First-principles data

Q: What does ωB97M-V/SMD//B3LYP-D4 with no outer waters and a literature proton hydration energy give for the reaction [Fe(C2H7NO)(H2O)4]²⁺ ⇌ [Fe(C2H7NO)(OH)(H2O)2]⁺ + H2O + H⁺ in aqueous solution (ligand, in any protonation state: ethanolamine) (remark: this method missed its lab check; the method's mean absolute error on like measurements is 4.1 log units)?
A: The acid ionization constant (pK_a) at 25 °C is 7.5 and the ΔG° of reaction at 25 °C is 42.8 kJ mol⁻¹.

Q: What does ωB97M-V/SMD//B3LYP-D4 with 12 explicit outer waters give for the aqueous equilibrium [Sn(C2H3O2)(OH)3(H2O)2] ⇌ [Sn(C2H3O2)(OH)4(H2O)]⁻ + H⁺ (ligand, in any protonation state: acetate) (remark: this method missed its lab check; the method's mean absolute error on like measurements is 1.6 log units)?
A: The acid ionization constant (pK_a) at 25 °C is 4.7 and the ΔG° of reaction at 25 °C is 26.6 kJ mol⁻¹.

Task: estimate the ωB97M-V/SMD//B3LYP-D4 with 12 explicit outer waters result for the aqueous-phase deprotonation [La(NH2OH)(H2O)7]³⁺ → [La(NH2OH)(OH)(H2O)6]²⁺ + H⁺ (ligand, in any protonation state: hydroxylamine) (remark: this method missed its lab check; the method's mean absolute error on like measurements is 1.6 log units).
Answer: acid ionization constant (pK_a) at 25 °C 10.0 and ΔG° of reaction at 25 °C 57.0 kJ mol⁻¹

Q: What does PBE0-D3(BJ)/SMD//B3LYP-D4 with 12 explicit outer waters give for the acid dissociation [Au(C2H7NO)(H2O)]⁺ ⇌ [Au(C2H7NO)(OH)] + H⁺ in water (ligand, in any protonation state: ethanolamine) (remark: the same calculation in ωB97M-V/SMD missed its lab check; the method's mean absolute error on like measurements is 2.2 log units)?
A: The acid ionization constant (pK_a) at 25 °C is 4.3.

Task: estimate the ωB97M-V/SMD//B3LYP-D4 with 12 explicit outer waters result for the formation of [Ce(C6H5O7)(OH)(H2O)4]⁻ from aqueous [Ce(C6H5O7)(H2O)6] with release of H2O and H⁺ (ligand, in any protonation state: citrate) (remark: this method missed its lab check; the method's mean absolute error on like measurements is 1.6 log units).
Answer: acid ionization constant (pK_a) at 25 °C 8.5 and ΔG° of reaction at 25 °C 48.3 kJ mol⁻¹

Task: estimate the PBE0-D3(BJ)/SMD//B3LYP-D4 with no outer waters and a literature proton hydration energy result for the aqueous-phase process [Y(C2HO4)(H2O)6]²⁺ + H2O → [Y(C2O4)(H2O)7]⁺ + H⁺ (ligand, in any protonation state: oxalate) (remark: the same calculation in ωB97M-V/SMD missed its lab check; the method's mean absolute error on like measurements is 4.1 log units).
Answer: acid ionization constant (pK_a) at 25 °C 3.5

Q: What does r²SCAN-D4/SMD//B3LYP-D4 with no outer waters and a literature proton hydration energy give for the aqueous equilibrium [Al(C2H4NO2)(H2O)4]²⁺ ⇌ [Al(C2H4NO2)(OH)(H2O)3]⁺ + H⁺ (ligand, in any protonation state: glycinate) (remark: the same calculation in ωB97M-V/SMD missed its lab check; the method's mean absolute error on like measurements is 4.0 log units)?
A: The acid ionization constant (pK_a) at 25 °C is 0.1.

Q: What does ωB97M-V/C-PCM//B3LYP-D4 with no outer waters and a literature proton hydration energy give for the acid dissociation [LaF2(H2O)6]⁺ ⇌ [LaF2(OH)(H2O)5] + H⁺ in water (remark: the same calculation in ωB97M-V/SMD missed its lab check)?
A: The acid ionization constant (pK_a) at 25 °C is 15.2.

Q: What does DLPNO-CCSD(T)/CBS//B3LYP-D4 plus ωB97M-V/SMD solvation with no outer waters and a literature proton hydration energy give for the acid dissociation [Pb(C6H5O2)(H2O)2]⁺ ⇌ [Pb(C6H4O2)(H2O)2] + H⁺ in water (ligand, in any protonation state: catecholate) (remark: the same calculation in ωB97M-V/SMD missed its lab check; the method's mean absolute error on like measurements is 4.4 log units)?
A: The acid ionization constant (pK_a) at 25 °C is 3.9.

Q: What does PBE0-D3(BJ)/SMD//B3LYP-D4 with 12 explicit outer waters give for the aqueous equilibrium [Sn(C2H7O7P2)(H2O)3]⁺ ⇌ [Sn(C2H6O7P2)(H2O)2] + H2O + H⁺ (ligand, in any protonation state: 1-hydroxyethane-1,1-diphosphonate) (remark: the same calculation in ωB97M-V/SMD missed its lab check; the method's mean absolute error on like measurements is 2.2 log units)?
A: The acid ionization constant (pK_a) at 25 °C is -2.2.

Q: What does ωB97M-V/SMD//B3LYP-D4 with 12 explicit outer waters give for the acid dissociation [Sr(C5H7O2)(H2O)6]⁺ ⇌ [Sr(C5H7O2)(OH)(H2O)5] + H⁺ in water (ligand, in any protonation state: acetylacetonate) (remark: this method missed its lab check; the method's mean absolute error on like measurements is 1.6 log units)?
A: The acid ionization constant (pK_a) at 25 °C is 14.5 and the ΔG° of reaction at 25 °C is 82.7 kJ mol⁻¹.

Task: estimate the ωB97M-V/C-PCM//B3LYP-D4 with no outer waters and a literature proton hydration energy result for the acid dissociation [Ag(C2H7NO)(H2O)]⁺ ⇌ [Ag(C2H7NO)(OH)] + H⁺ in water (ligand, in any protonation state: ethanolamine) (remark: the same calculation in ωB97M-V/SMD missed its lab check).
Answer: acid ionization constant (pK_a) at 25 °C 11.0

Task: estimate the ωB97M-V/SMD//B3LYP-D4 with 12 explicit outer waters result for [WO2(C3H3O4)2(H2O)] = [WO2(C3H3O4)2(OH)]⁻ + H⁺ in aqueous solution (ligand, in any protonation state: malonate) (remark: this method missed its lab check; the method's mean absolute error on like measurements is 1.6 log units; a species often fell apart among outer waters).
Answer: acid ionization constant (pK_a) at 25 °C 1.3 and ΔG° of reaction at 25 °C 7.4 kJ mol⁻¹

Task: estimate the r²SCAN-D4/SMD//B3LYP-D4 with 12 explicit outer waters result for the reaction [TiO(C3H4O4)(H2O)4]²⁺ ⇌ [TiO(C3H3O4)(H2O)3]⁺ + H2O + H⁺ in aqueous solution (ligand, in any protonation state: malonate) (remark: the same calculation in ωB97M-V/SMD missed its lab check; the method's mean absolute error on like measurements is 2.6 log units).
Answer: acid ionization constant (pK_a) at 25 °C -6.2

Q: What does PBE0-D3(BJ)/SMD//B3LYP-D4 with 12 explicit outer waters give for the reaction [Co(C2HO4)(H2O)5]²⁺ ⇌ [Co(C2O4)(H2O)4]⁺ + H2O + H⁺ in aqueous solution (ligand, in any protonation state: oxalate) (remark: the same calculation in ωB97M-V/SMD missed its lab check; the method's mean absolute error on like measurements is 2.2 log units; a structure keeps a stray imaginary mode)?
A: The acid ionization constant (pK_a) at 25 °C is -6.4.

Task: estimate the r²SCAN-D4/SMD//B3LYP-D4 with no outer waters and a literature proton hydration energy result for the acid dissociation [Ce(C2HO4)(H2O)7]²⁺ ⇌ [Ce(C2O4)(H2O)7]⁺ + H⁺ in water (ligand, in any protonation state: oxalate) (remark: the same calculation in ωB97M-V/SMD missed its lab check; the method's mean absolute error on like measurements is 4.0 log units; Ce's f orbital was held fixed, which can move it by several kJ/mol).
Answer: acid ionization constant (pK_a) at 25 °C -1.4

Task: estimate the ωB97M-V/SMD//B3LYP-D4 with 12 explicit outer waters result for the aqueous equilibrium [Cr(C6H5O7)(H2O)3] ⇌ [Cr(C6H5O7)(OH)(H2O)2]⁻ + H⁺ (ligand, in any protonation state: citrate) (remark: this method missed its lab check; the method's mean absolute error on like measurements is 1.6 log units).
Answer: acid ionization constant (pK_a) at 25 °C 6.8 and ΔG° of reaction at 25 °C 38.7 kJ mol⁻¹

Q: What does r²SCAN-D4/SMD//B3LYP-D4 with 12 explicit outer waters give for the aqueous equilibrium [Ge(H3SiO4)2(OH)2] + 2 H2O ⇌ [Ge(H3SiO4)2(OH)3(H2O)]⁻ + H⁺ (ligand, in any protonation state: silicate) (remark: the same calculation in ωB97M-V/SMD missed its lab check; the method's mean absolute error on like measurements is 2.6 log units)?
A: The acid ionization constant (pK_a) at 25 °C is 3.5.

Task: estimate the LC-ωPBE-D3(BJ)/SMD//B3LYP-D4 with no outer waters and a literature proton hydration energy result for the dissociation of [Mn(C4H5O6)(H2O)4]⁺ into [Mn(C4H4O6)(H2O)3], H2O and H⁺ in water (ligand, in any protonation state: L-tartrate) (remark: the same calculation in ωB97M-V/SMD missed its lab check; the method's mean absolute error on like measurements is 4.1 log units).
Answer: acid ionization constant (pK_a) at 25 °C 1.1

Q: What does LC-ωPBE-D3(BJ)/SMD//B3LYP-D4 with no outer waters and a literature proton hydration energy give for the acid dissociation [Mg(C2H4NO2)(H2O)4]⁺ ⇌ [Mg(C2H4NO2)(OH)(H2O)3] + H⁺ in water (ligand, in any protonation state: glycinate) (remark: the same calculation in ωB97M-V/SMD missed its lab check; the method's mean absolute error on like measurements is 4.1 log units)?
A: The acid ionization constant (pK_a) at 25 °C is 15.7.

Q: What does LC-ωPBE-D3(BJ)/SMD//B3LYP-D4 with no outer waters and a literature proton hydration energy give for [As(H3SiO4)(OH)2] = [As(H2SiO4)(OH)2]⁻ + H⁺ in aqueous solution (ligand, in any protonation state: silicate) (remark: the same calculation in ωB97M-V/SMD missed its lab check; the method's mean absolute error on like measurements is 4.1 log units)?
A: The acid ionization constant (pK_a) at 25 °C is 12.7.

Q: What does r²SCAN-D4/SMD//B3LYP-D4 with no outer waters and a literature proton hydration energy give for [Ag(CH2N5)(H2O)] = [Ag(CH2N5)(OH)]⁻ + H⁺ in aqueous solution (ligand, in any protonation state: 5-aminotetrazolate) (remark: the same calculation in ωB97M-V/SMD missed its lab check; the method's mean absolute error on like measurements is 4.0 log units)?
A: The acid ionization constant (pK_a) at 25 °C is 9.4.

Task: estimate the PBE0-D3(BJ)/SMD//B3LYP-D4 with 12 explicit outer waters result for the aqueous dissociation step [As(HPO4)(OH)4]⁻ = [AsO2(HPO4)(OH)]²⁻ + H2O + H⁺ (ligand, in any protonation state: phosphate) (remark: the same calculation in ωB97M-V/SMD missed its lab check; the method's mean absolute error on like measurements is 2.2 log units).
Answer: acid ionization constant (pK_a) at 25 °C -3.0

Q: What does ωB97M-V/C-PCM//B3LYP-D4 with no outer waters and a literature proton hydration energy give for [Sn(H2PO4)(OH)3(H2O)2] = [Sn(HPO4)(OH)3(H2O)2]⁻ + H⁺ in aqueous solution (ligand, in any protonation state: phosphate) (remark: the same calculation in ωB97M-V/SMD missed its lab check)?
A: The acid ionization constant (pK_a) at 25 °C is 0.0.